First-principles data

cubic perovskite KBiO₃
functional: MACE-MPA-0 (machine-learned potential)
G_H: 51.00 GPa
E_VRH: 125.5 GPa
second-order elastic constant C11: 182.7 GPa
second-order elastic constant C12: 24.82 GPa
second-order elastic constant C44: 37.79 GPa
Voigt-Reuss-Hill Poisson ratio ν_VRH: 0.230